First-principles data

We ran PBEsol on Br4 Cl2 Cs2 Te1 (I4/mmm) and found that its formation energy is -1.30 eV/atom.
We ran optPBE-vdW on Al6 Co8 In1 Zn1 (Fmmm) and found that its density of states within about 0.4 eV of the Fermi level is 0.460 states/eV per atom.